First-principles data

According to r2SCAN+rVV10, one Fe atom on free-standing graphene with a six-atom hole (one ring) whose 6 rim atoms are replaced by N (where it lands) (remark: this method missed its lab check) has a distance of the atom from the monolayer mid-plane of 0.00 Å. At the r2SCAN+rVV10 level, one Zn atom on free-standing pristine monolayer 1H-MoTe2 (where it lands) (remark: this method missed its lab check) shows a distance of the atom from the monolayer mid-plane of 4.54 Å. At the r2SCAN+rVV10 level, one Ca atom on free-standing graphene with a trivacancy (at the transition state for passing through) shows a distance of the atom from the monolayer mid-plane of 0.21 Å, a Bader charge of Ca of 1.45 e, a Ca magnetic moment (Hirshfeld) of 0.00 μB, a total magnetic moment of 0 μB, a shortest Ca–C interatomic distance of 2.17 Å and an E_def(sheet) of 2.71 eV. According to r2SCAN+rVV10, one Sr atom on free-standing monolayer 1T-SnS2 with two S vacancies, one in each face and as close as they can be (at the transition state for passing through) has a distance of the atom from the monolayer mid-plane of 2.79 Å, a Bader charge of Sr of 1.56 e, a Sr magnetic moment (Hirshfeld) of 0.00 μB, a total magnetic moment of 0 μB, a shortest Sr–S interatomic distance of 2.74 Å and a shortest Sr–Sn interatomic distance of 3.27 Å. At the r2SCAN+rVV10 level, Cr adatom on free-standing DV-graphene (adsorbed state, relaxed) (remark: this method missed its lab check) shows a distance of the atom from the monolayer mid-plane of 0.72 Å. According to r2SCAN+rVV10, one Xe atom on substrate-free graphene with a hexagonal six-vacancy cluster and O_C substitutions at its 6 rim sites (saddle-point configuration for penetration) has a guest–midplane distance of 0.00 Å, an off-center distance from the middle of the defect, parallel to the surface of 0.00 Å, a Bader charge on Xe of 0.07 e, a shortest guest–sheet Xe–O distance of 2.88 Å, an aperture expansion (mean in-plane nearest-neighbor displacement away from the guest) of 0.05 Å and a max. atomic displacement (sheet) of 0.05 Å. According to r2SCAN+rVV10, one Pd atom on free-standing graphene with a six-atom hole (one ring) whose 6 rim atoms are replaced by O (at the transition state for passing through) has a distance of the atom from the monolayer mid-plane of 2.02 Å, a Bader charge of Pd of 0.12 e, a Pd magnetic moment (Hirshfeld) of 0.00 μB, a total magnetic moment of 0 μB, a shortest Pd–O interatomic distance of 2.24 Å and an E_def(sheet) of 0.02 eV. According to r2SCAN+rVV10, Re (single atom) / free-standing pristine 1L GaS (in its most strongly bound position) has a distance of the atom from the monolayer mid-plane of 0.00 Å, a Bader charge of Re of -0.40 e, a Re magnetic moment (Hirshfeld) of 0.59 μB, a total magnetic moment of 1 μB, a shortest Re–Ga interatomic distance of 2.48 Å and a shortest Re–S interatomic distance of 2.66 Å. According to r2SCAN+rVV10, isolated Cs atom on a suspended pristine 1H-MoTe2 monolayer (at the highest point of the minimum-energy path through the sheet) has a distance of the atom from the monolayer mid-plane of 1.15 Å, a Bader charge of Cs of 0.54 e, a Cs magnetic moment (Hirshfeld) of 0.03 μB, a total magnetic moment of 1 μB, a shortest Cs–Mo interatomic distance of 2.75 Å and a shortest Cs–Te interatomic distance of 2.90 Å. According to r2SCAN+rVV10, lone antimony adatom on suspended monolayer graphene with a subnanometre pore of one missing C6 ring, its 6 rim atoms replaced by oxygen (adsorbed state, relaxed) (remark: this method missed its lab check) has a distance of the atom from the monolayer mid-plane of 2.52 Å. At the r2SCAN+rVV10 level, Hf adatom on free-standing single-layer hexagonal BN with a four-atom vacancy (one N plus its three nearest neighbours) whose 6 rim atoms are singly H-terminated (adsorbed state, relaxed) (remark: this method missed its lab check) shows a distance of the atom from the monolayer mid-plane of 2.09 Å. At the r2SCAN+rVV10 level, K adatom on a free-standing graphene sheet with a C monovacancy edged by 3 N dopants, one on each rim site (at the highest point of the minimum-energy path through the sheet) shows a distance of the atom from the monolayer mid-plane of 0.16 Å, a Bader charge of K of 0.79 e, a K magnetic moment (Hirshfeld) of 0.10 μB, a total magnetic moment of 2 μB, a shortest K–C interatomic distance of 2.25 Å and a shortest K–N interatomic distance of 2.27 Å. At the r2SCAN+rVV10 level, single In atom on a freestanding h-BN sheet, one layer thick, with one B atom removed (at the highest point of the minimum-energy path through the sheet) shows a distance of the atom from the monolayer mid-plane of 0.12 Å, a Bader charge of In of 1.61 e, an In magnetic moment (Hirshfeld) of 0.00 μB, a total magnetic moment of 0 μB, a shortest In–N interatomic distance of 1.94 Å and an E_def(sheet) of 1.46 eV. According to r2SCAN+rVV10, single Rh atom on freestanding 1T-HfSe2 monolayer with two Se vacancies at nearest sites on opposite faces (at the highest point of the minimum-energy path through the sheet) has a distance of the atom from the monolayer mid-plane of 0.24 Å, a Bader charge of Rh of -0.84 e, a shortest Rh–Hf interatomic distance of 2.49 Å, a shortest Rh–Se interatomic distance of 2.69 Å and an E_def(sheet) of 0.30 eV. At the r2SCAN+rVV10 level, one yttrium atom on an unsupported, defect-free monolayer of 1T-HfSe2 (adsorbed state, relaxed) (remark: this method missed its lab check) shows a distance of the atom from the monolayer mid-plane of 2.84 Å. According to r2SCAN+rVV10, Na adatom on a free-standing graphene sheet with a C monovacancy edged by 3 N dopants, one on each rim site (at the highest point of the minimum-energy path through the sheet) has a distance of the atom from the monolayer mid-plane of 0.01 Å, a Bader charge of Na of 0.83 e, a Na magnetic moment (Hirshfeld) of 0.00 μB, a total magnetic moment of 0 μB, a shortest Na–N interatomic distance of 1.88 Å and a shortest Na–C interatomic distance of 2.34 Å.